First-principles data

According to r2SCAN+rVV10, the etch step (*O)2Si(OH)2 + H2O(g) → (*O)Si(OH)3 + *OH (H2O breaking the Si-O back bond) on amorphous SiO2 with 4.1 OH per nm² (at a site where one Si atom starts bonded to O at 1.60, O at 1.63, O at 1.64, O at 1.64 Å, 1.45 nm² cell) (remark: this method missed its lab check on barriers; a higher saddle may lie on the way; one patch of a glass that a learned potential made; one site of one small amorphous model; the surface is metastable, as it has a lower form) has an energy barrier for the back reaction of 0.99 eV.